Calculated properties

Calculations on a surface O atom (bonded to 2 Ga, and to Ga of the adsorbate; 1.8 Å below the adsorbate-free surface's top heavy atom) beside the adsorbed product of the step O-GaEt2* + N2O → O-GaEt(OEt)* + N2 (earlier: GaEt3 binds at O-H and loses Et as C2H6) on OH-covered β-Ga2O3(010) (terminal hydroxyl density 5.8 nm⁻², bridging hydroxyl density 5.8 nm⁻²) (coverage = 0.73/nm2) with r2SCAN+rVV10 (remark: the product may have lower forms) yield a length of the shortest oxygen–gallium bond of 1.86 Å, a largest bond length d(O–Ga) of 1.92 Å and an O(surface)-Ga(adsorbate) bond distance of 1.85 Å.